Calculated properties

CaGeNi [P4/nmm]; r2SCAN; magnetic moment per atom: 0.00 Bohr magnetons per atom
KV3O5 [P-1]; r²SCAN+U; largest atom-resolved magnetic moment: 1.52 μ_B; μ_0M_s: 0.00 T; energy advantage of parallel spin alignment over the best alternative arrangement: -25.8 meV per magnetic atom
tetragonal BiClO [P4/nmm]; r²SCAN+rVV10; mass per unit volume: 7.75 g/cm3; E_compound − E_competing phases: -122 meV/atom; atomization energy per atom: 3.71 eV per atom [experiment: density 7.717 g/cm³ (tetragonal, E0_1 type)]
HfPS2 [P-3m1]; r²SCAN+rVV10; first-stage gravimetric sulfur release capacity: 11.7 %